When Li2EuGeS4 [I-42m] is calculated with r2SCAN, the phonon free energy Fph(50 K) is 42 meV atom⁻¹, the phonon free energy Fph(100 K) is 39 meV atom⁻¹, the phonon free energy Fph(200 K) is 24 meV atom⁻¹, the phonon free energy Fph(298 K) is 0.0 meV atom⁻¹, the phonon free energy Fph(600 K) is -116 meV atom⁻¹ and the phonon free energy Fph(1000 K) is -329 meV atom⁻¹.
We ran r2SCAN+U on V2NbTaO6 [R3, no. 146] and found that its phonon free energy Fph(50 K) is 65 meV atom⁻¹, its phonon free energy Fph(100 K) is 64 meV atom⁻¹, its phonon free energy Fph(200 K) is 56 meV atom⁻¹, its phonon free energy Fph(298 K) is 40 meV atom⁻¹, its phonon free energy Fph(600 K) is -44 meV atom⁻¹ and its phonon free energy Fph(1000 K) is -211 meV atom⁻¹.
We ran r2SCAN+rVV10 on AuSb2H4F16 [P-1, no. 2] and found that its phonon free energy Fph(50 K) is 92 meV atom⁻¹, its phonon free energy Fph(100 K) is 89 meV atom⁻¹, its phonon free energy Fph(200 K) is 76 meV atom⁻¹, its phonon free energy Fph(298 K) is 55 meV atom⁻¹, its phonon free energy Fph(600 K) is -42 meV atom⁻¹ and its phonon free energy Fph(1000 K) is -222 meV atom⁻¹.
We ran r2SCAN+rVV10 on HfP2S6 [Fdd2, no. 43] and found that its phonon free energy Fph(50 K) is 50 meV atom⁻¹, its phonon free energy Fph(100 K) is 46 meV atom⁻¹, its phonon free energy Fph(200 K) is 30 meV atom⁻¹, its phonon free energy Fph(298 K) is 6 meV atom⁻¹, its phonon free energy Fph(600 K) is -108 meV atom⁻¹ and its phonon free energy Fph(1000 K) is -317 meV atom⁻¹.
When FePSe [P21/c, no. 14] is calculated with r2SCAN, the phonon free energy Fph(50 K) is 51 meV atom⁻¹, the phonon free energy Fph(100 K) is 50 meV atom⁻¹, the phonon free energy Fph(200 K) is 41 meV atom⁻¹, the phonon free energy Fph(298 K) is 23 meV atom⁻¹, the phonon free energy Fph(600 K) is -71 meV atom⁻¹ and the phonon free energy Fph(1000 K) is -254 meV atom⁻¹.
We ran r2SCAN on In4Bi2S9 [P-3c1, no. 165] and found that its phonon free energy Fph(50 K) is 31 meV atom⁻¹, its phonon free energy Fph(100 K) is 26 meV atom⁻¹, its phonon free energy Fph(200 K) is 5 meV atom⁻¹, its phonon free energy Fph(298 K) is -26 meV atom⁻¹, its phonon free energy Fph(600 K) is -165 meV atom⁻¹ and its phonon free energy Fph(1000 K) is -409 meV atom⁻¹.
We ran r2SCAN on Cu3POSe3 [Cm, no. 8] and found that its phonon free energy Fph(50 K) is 37 meV atom⁻¹, its phonon free energy Fph(100 K) is 32 meV atom⁻¹, its phonon free energy Fph(200 K) is 11 meV atom⁻¹, its phonon free energy Fph(298 K) is -20 meV atom⁻¹, its phonon free energy Fph(600 K) is -157 meV atom⁻¹ and its phonon free energy Fph(1000 K) is -397 meV atom⁻¹.
We ran r2SCAN on SrScAsH2 [Cmcm] and found that its phonon free energy Fph(50 K) is 85 meV atom⁻¹, its phonon free energy Fph(100 K) is 82 meV atom⁻¹, its phonon free energy Fph(200 K) is 71 meV atom⁻¹, its phonon free energy Fph(298 K) is 52 meV atom⁻¹, its phonon free energy Fph(600 K) is -37 meV atom⁻¹ and its phonon free energy Fph(1000 K) is -208 meV atom⁻¹.